Simulation summary

Q: What does r²SCAN give for a neutral C vacancy (next to 3 Hf and 3 Zr) in Hf3ZrC4 [R-3m] (32-atom cell)?
A: The density of states N(E) averaged over approximately EF ± 0.4 eV is 0.171 states/eV per atom.

Task: estimate the r²SCAN result for Sr₃TaNb₂O₉ [P-3m1].
Answer: density of states N(E) averaged over approximately EF ± 0.4 eV 0.231 states/eV per atom and ΔH_mix relative to SrTaO₃ (Pm-3m) and SrNbO₃ (Pm-3m) -8.689 meV/atom

Task: estimate the r²SCAN result for Li substituting for Fe in a sheet of FeS (12.5% Li).
Answer: density of states N(E) averaged over approximately EF ± 0.4 eV 0.542 states/eV per atom

Task: estimate the r²SCAN result for Cl substituting for C in TaNbCN [R3m] (1 in 7).
Answer: density of states N(E) averaged over approximately EF ± 0.4 eV 0.353 states/eV per atom

Task: estimate the GGA-PBE result for a neutral missing Pd atom in Ba₂PdO₃ [Immm] (30-atom supercell).
Answer: density of states N(E) averaged over approximately EF ± 0.4 eV 0.369 states/eV per atom

Task: estimate the GFN1-xTB (tight binding) result for P substituting for Se (next to 3 W) in NbWSe4 [P-6m2] (1 in 16).
Answer: density of states N(E) averaged over approximately EF ± 0.4 eV 0.744 states/eV per atom

Task: estimate the PW91 result for neutral antisite C on the Si sublattice in Si₄Ge₃C [P-43m] (32-atom supercell).
Answer: density of states N(E) averaged over approximately EF ± 0.4 eV 0.112 states/eV per atom

Task: estimate the GGA-PBE result for tetragonal WSi2 [I4/mmm].
Answer: density of states N(E) averaged over approximately EF ± 0.4 eV 0.139 states/eV per atom

Q: What does PBE+rVV10L give for MoTe2 [P21/m]?
A: The density of states N(E) averaged over approximately EF ± 0.4 eV is 0.369 states/eV per atom.

Task: estimate the GFN1-xTB (tight binding) result for Mo6SnS8 [R-3].
Answer: density of states N(E) averaged over approximately EF ± 0.4 eV 0.603 states/eV per atom

Task: estimate the GGA-PBE result for TiMoN₂ [P-6m2].
Answer: density of states N(E) averaged over approximately EF ± 0.4 eV 0.334 states/eV per atom

Q: What does GGA-PBEsol give for PtCuAl4 [Cmme]?
A: The density of states N(E) averaged over approximately EF ± 0.4 eV is 0.396 states/eV per atom.

Task: estimate the GGA-PBE result for ScTaInC [P-6m2].
Answer: density of states N(E) averaged over approximately EF ± 0.4 eV 0.356 states/eV per atom

Task: estimate the LAK result for the neutral N interstitial in SrAl₄ [I4/mmm] (25-atom supercell).
Answer: density of states N(E) averaged over approximately EF ± 0.4 eV 0.217 states/eV per atom

Q: What does GGA-PBE give for Sn substituting for Al (next to 6 Al and 6 Ta) in Ta2HfAlC2 [P-6m2] (1 in 6)?
A: The density of states N(E) averaged over approximately EF ± 0.4 eV is 0.373 states/eV per atom.

Q: What does GGA-PBEsol give for TiN [I4/mmm] (+3.6% biaxial strain in the (001) plane)?
A: The density of states N(E) averaged over approximately EF ± 0.4 eV is 0.459 states/eV per atom.

Q: What does GGA-PBE give for orthorhombic PtSi [Pnma]?
A: The density of states N(E) averaged over approximately EF ± 0.4 eV is 0.249 states/eV per atom.

Task: estimate the GGA-PBEsol result for AuSn [Cmcm] (-1.5% biaxial strain in the (11-20) plane).
Answer: density of states N(E) averaged over approximately EF ± 0.4 eV 0.358 states/eV per atom

Task: estimate the GGA-PBE result for K₂PdH₄ [I4/mmm].
Answer: density of states N(E) averaged over approximately EF ± 0.4 eV 0.193 states/eV per atom

Q: What does optB88-vdW give for Sb substituting for Mg (site 1 of 2) in Mg2HgZnO4 [Pmmm] (under +1% of biaxial strain in the (100) plane, 12.5% Sb)?
A: The density of states N(E) averaged over approximately EF ± 0.4 eV is 0.048 states/eV per atom.

Q: What does GGA-PBE give for an Ir substitutional on Co (next to 2 Co, 5 Cu and 5 Ni) in CoNiCu₂ [Cm] (substituted fraction x = 1/6)?
A: The density of states N(E) averaged over approximately EF ± 0.4 eV is 1.002 states/eV per atom, the spin polarisation of the electronic states near the Fermi level is -54.84 % and the highest spin moment of any atom is 1.755 Bohr magnetons.

Q: What does GGA-PBEsol give for an Al substitutional on Ni in CoNi₃Si₈ [Pm-3m] (substituted fraction x = 1/6)?
A: The density of states N(E) averaged over approximately EF ± 0.4 eV is 0.291 states/eV per atom.

Task: estimate the r²SCAN result for CuRh2Se4 [Fd-3m] (remark: doubtful).
Answer: density of states N(E) averaged over approximately EF ± 0.4 eV 0.432 states/eV per atom

Q: What does r²SCAN give for a neutral missing Si atom (site 2 of 11) in Si₁₁C [Cm] (36-atom supercell)?
A: The density of states N(E) averaged over approximately EF ± 0.4 eV is 0.115 states/eV per atom.

Task: estimate the DFT-LDA result for Ti₃CN₂ [P-3m1].
Answer: density of states N(E) averaged over approximately EF ± 0.4 eV 0.362 states/eV per atom

Task: estimate the GGA-PBE result for ScInGa2Se6 [P-3m1].
Answer: density of states N(E) averaged over approximately EF ± 0.4 eV 0.343 states/eV per atom

Task: estimate the GGA-PBEsol result for a Hg substitutional on Zn in Ag₃Zn₂ [R-3m] (substituted fraction x = 1/14).
Answer: density of states N(E) averaged over approximately EF ± 0.4 eV 0.279 states/eV per atom

Q: What does GFN1-xTB (tight binding) give for a Sb substitutional on Ge in Si₇Ge [R3] (substituted fraction x = 1/4)?
A: The density of states N(E) averaged over approximately EF ± 0.4 eV is 0.228 states/eV per atom.

Q: What does r2SCAN+D3(BJ) give for a Sb substitutional on Se (site 7 of 7) in Nb₂W₂SSe₇ [Pm] (with 14.3% antimony)?
A: The density of states N(E) averaged over approximately EF ± 0.4 eV is 0.339 states/eV per atom.

Task: estimate the GGA-PBE result for CaF2-type NiSi₂.
Answer: density of states N(E) averaged over approximately EF ± 0.4 eV 0.285 states/eV per atom

Task: estimate the DFT-LDA result for neutral antisite Zr on the Nb sublattice in ZrNbF₆ [Fm-3m] (32-atom supercell).
Answer: density of states N(E) averaged over approximately EF ± 0.4 eV 0.736 states/eV per atom

Q: What does GGA-PBE give for Co₂HfSi₂ [I4/mmm]?
A: The density of states N(E) averaged over approximately EF ± 0.4 eV is 0.570 states/eV per atom.